rhombohedral Ta5Cr2 (R-3m) (+0.75% biaxial strain in the (0001) plane) was studied in WC, where its density of states N(E) averaged over approximately EF ± 0.2 eV equals 1.057 states/eV per atom. Within DFT (PBEsol), tetragonal CaSb2O6 (P4/mmm) is found to have an E_f of -1.84 eV atom⁻¹. tetragonal Pu2Pd2In (P4/mbm) was studied in r2SCAN meta-GGA (remark: not the ground state), where its average volume per atom equals 23.0 Å³ per atom. Within r2SCAN meta-GGA, MgTiSi2O7 (C2) is found to have a median optical excitation energy of 9.417 eV. Within PET-MAD-S 1.6 (machine-learned potential), trigonal Hg3Mg3SSe5 (P3m1) is found to have an average volume per atom of 27.5 Å³ per atom. trigonal Sr3Mg2Ag2Bi4 (P-3m1) (+2.4% biaxial strain in the (0001) plane) was studied in PET-OMat-S (machine-learned potential), where its average volume per atom equals 32.8 Å³ per atom. tetragonal Au4Cu3Zn (I4/mmm) was studied in HSE06 hybrid DFT, where its calculated electronic band gap equals 0.00 eV. Within HSE06 hybrid DFT, orthorhombic Fr3KBr4 (Cmmm) (+3% uniaxial strain along [010]) is found to have an a-axis lattice constant of 10.32 angstrom, a unit cell dimension b of 15.05 angstrom, a lattice parameter c of 5.137 angstrom, a crystallographic density Dx of 4.279 g/cc, an average distance from each atom to its closest neighbor of 3.604 angstrom and a shortest K–X distance (X in the first shell) of 3.507 angstrom. Within TM, BaLaAlS4 (P21/m) (remark: doubtful: it includes the strain energy of another functional's geometry) is found to have an E_f of -1.97 eV atom⁻¹. Within HSE06 hybrid DFT, rhombohedral BaNi4O8 (R-3m) (remark: doubtful: it includes the strain energy of another functional's geometry) is found to have an E_f of -1.25 eV atom⁻¹. Within HSE06 hybrid DFT, monoclinic Ca2ZnNSb (P2_1/m) (-0.5% biaxial strain in the (100) plane) is found to have an average volume per atom of 21.9 Å³ per atom. tetragonal CoAu7 (I4/mmm) (on the lattice of CoPd7) was studied in vdW-DF2, where its density of states N(E) averaged over approximately EF ± 0.2 eV equals 0.628 states/eV per atom, its spin polarisation of the electronic states near the Fermi level equals -55.00 % and its maximum site-projected spin moment equals 1.230 μ_B.